Computed values

At the HISS level, missing O atom with 2 F atoms added, near the boundary of amorphous SiO2 on amorphous InGaZnO4 (2.2 Å into the a-InGaZnO4 from interface 1) (remark: one site in one model; shallow levels aren't counted) shows a stable charge state across the a-InGaZnO4 band gap of 0.00 e.